crystal; system; theory; remark; result
otherwise H-passivated Ge(110) surface; reaction Si3H8(g) → Si3H7* + H* (dissociative adsorption) at two bonded surface atoms (bare Ge and bare Ge), 1.36 nm² cell; transition-state theory on RPBE//r2SCAN+rVV10; "r2SCAN+rVV10 missed its lab check on barriers; a lower path may exist"; "log10(rate/s⁻¹) per free site from the gas at 1 Torr, 300 °C -10.7; log10(rate/s⁻¹) per free site from the gas at 1 Torr, 400 °C -9.0; log10(rate/s⁻¹) per free site from the gas at 1 Torr, 500 °C -7.8"
HfO₂/SiO₂ bilayer on (001) silicon; "O atom (bonded to 4 Hf at 2.09 to 2.51 Å; 4.2 Å from the defect's centre; 3.6 Å into the amorphous HfO2 from the SiO2/HfO2 interface nearest the channel's upper face) at an O vacancy (charge +2; 4.5 Å into the amorphous HfO2 from the SiO2/HfO2 interface nearest the channel's upper face) in a stack"; r2SCAN ΔSCF on HSE06 geometries; "atoms' shifts narrowly missed their lab check; one small model of the interface; includes a wider rearrangement of the stack; a final state kept from drawing electrons into an empty level; includes this model's interface dipole"; O 1s XPS chemical shift from the mean line inside the amorphous SiO₂ on the top face of the channel in the defect-free stack -1.07 eV
fluorine-terminated m-HfO₂(001) with a bridging F density of 7.6 nm⁻²; "surface Hf atom (bonded to 4 O and 2 F, and to S of the adsorbate; 1.0 Å below the adsorbate-free surface's top heavy atom) beside intact adsorbed EtSH, coverage 0.95 per nm²"; r2SCAN ΔSCF on r2SCAN+rVV10 geometries; "its lab check passed, but had no case like this; one of several forms of this termination; the surface is metastable, as it has a lower form; less sure for a transition metal in a compound"; "Hf 4f7/2 binding energy shift relative to the substrate peak -0.03 eV; initial-state term of ΔEB(Hf 4f7/2) relative to the substrate line -0.20 eV; screening component of the substrate-referenced hafnium 4f7/2 binding-energy shift 0.17 eV"
4H-SiC; tantalum interstitial (Taᵢ), 4H polytype, charge +2, spin 1/2, about Cs symmetry, nucleus: C with 4 Si at 1.84 to 1.89 Å, 3.96 Å from the atom with the most spin, mean of 2 alike; DD-PBE0 on HSE06 geometries; -; "A_iso(¹³C) 17.9 MHz; axial component b of the carbon-13 hyperfine tensor (A∥ = a + 2b) 1.41 MHz; Voronoi spin population of the atom 0.013 electrons"